Compound  Space group  Method  Result
Ti$_4$SiN$_3$  P6$_3$/mmc  r²SCAN  mass density 4.99 g/cc; formation energy with respect to competing phases 32 meV atom⁻¹; cohesive energy 6.34 eV/atom; DOS at E$_F$ 0.45 per eV per atom
Cu$_2$HgSnSe$_2$S$_2$  C2  r²SCAN  mass density 6.05 g/cc; formation energy with respect to competing phases 20 meV atom⁻¹; cohesive energy 3.17 eV/atom